Calculations on Ca on Al's site next to Zn on Al's site in wurtzite AlN in P63mc (charge +1, spin 3/2, about Cs symmetry, nucleus: N with 3 Al at 1.90 to 1.95 Å and 1 Ca at 2.22 Å, with the most spin, mean of 2 alike) with HSE (remark: a state with opposed spins is lower; the ground state is unsure) yield an isotropic part of the nitrogen-14 hyperfine tensor of 7.58 MHz, an axial part b of the ¹⁴N hyperfine interaction (A∥ = a_iso + 2b) of 11.8 MHz, a ¹⁴N quadrupole coupling constant e²qQ/h of 5.21 MHz, a η of 0.01, an integrated spin magnetization in the atom's Voronoi volume of 0.747 electrons and a local s-channel spin population (PAW-sphere projection) of 0.018 electrons. Calculations on the complex formed by a nitrogen antisite on the boron site and aluminum replacing boron (N_B–Al_B) in h-BN (at the measured lattice, charge -1, spin 1/2, about C1 symmetry, nucleus: N with 3 B at 1.44 to 1.50 Å, 1.5 Å from the atom with the most spin) with HSE (remark: this charge is never the stable one; a lower, rearranged state exists) yield an isotropic part of the nitrogen-14 hyperfine tensor of 25.4 MHz, an axial part b of the ¹⁴N hyperfine interaction (A∥ = a_iso + 2b) of 4.05 MHz, a ¹⁴N quadrupole coupling constant e²qQ/h of 0.78 MHz, a η of 0.76, an integrated spin magnetization in the atom's Voronoi volume of 0.083 electrons and a local s-channel spin population (PAW-sphere projection) of 0.008 electrons. Calculations on the complex formed by lithium replacing gallium and calcium replacing gallium (Li_Ga–Ca_Ga) in wurtzite GaN (charge -2, spin 1/2, about Cs symmetry, nucleus: N with 4 Ga at 1.93 to 1.97 Å, 2.91 Å from the atom with the most spin, mean of 2 alike) with PBEsol on HSE06 geometries yield an isotropic part of the nitrogen-14 hyperfine tensor of 2.09 MHz, an axial part b of the ¹⁴N hyperfine interaction (A∥ = a_iso + 2b) of 2.04 MHz, a ¹⁴N quadrupole coupling constant e²qQ/h of 0.26 MHz and an integrated spin magnetization in the atom's Voronoi volume of 0.037 electrons.